First-principles data

Task: estimate the LDA result for Ge$_8$SSe$_4$Te$_3$ (space group Pm).
Answer: orientationally averaged effective hole mass (harmonic average) 0.568 m_0

Task: estimate the WC result for Ruddlesden-Popper Sr2SnO4 (space group I4/mmm).
Answer: orientationally averaged effective hole mass (harmonic average) 1.357 m_0

Q: What does PBE give for zircon-type calcium chromate ((001) biaxial strain, ε = +1.5%) (remark: doubtful)?
A: The orientationally averaged effective hole mass (harmonic average) is 5.393 m_0.

Task: estimate the PBE result for trigonal InGaAl2O6 (space group P-3m1, no. 164).
Answer: orientationally averaged effective hole mass (harmonic average) 1.522 m_0

Q: What does r²SCAN give for AlBN$_2$ (space group P$\bar{6}$m2) (at 6 GPa)?
A: The orientationally averaged effective hole mass (harmonic average) is 1.773 m_0.

Task: estimate the PBE result for Ga$_2$B$_3$N$_3$P$_2$ (space group Cm).
Answer: orientationally averaged effective hole mass (harmonic average) 0.366 m_0

Task: estimate the PBEsol result for SrPbTi$_2$O$_6$ (space group I$\bar{4}$2m) ((001) biaxial strain, ε = +0.5%) (remark: doubtful).
Answer: orientationally averaged effective hole mass (harmonic average) 1.069 m_0

Task: estimate the LAK result for CdZnSSe (space group P3m1).
Answer: orientationally averaged effective hole mass (harmonic average) 0.430 m_0

Task: estimate the PBEsol result for Ge4SSe2Te (space group Pm) (+2% biaxial strain in the (001) plane, other dimensions held).
Answer: orientationally averaged effective hole mass (harmonic average) 0.463 m_0

Q: What does r²SCAN+D3(BJ) give for CuC5N3H4S (space group P21)?
A: The orientationally averaged effective hole mass (harmonic average) is 1.663 m_0.

When unstrained Sb2Te3 (trigonal, R-3m) is measured, the hole mass is 0.34 m_e (density-of-states).
Q: What does optB88-vdW give for antimony telluride (Sb$_2$Te$_3$) (space group Pnma) (-1.2% [001] uniaxial strain) (remark: doubtful)?
A: The orientationally averaged effective hole mass (harmonic average) is 0.739 m_0.

Q: What does PBEsol give for MgCdZn4O6 (space group Cm)?
A: The orientationally averaged effective hole mass (harmonic average) is 0.426 m_0.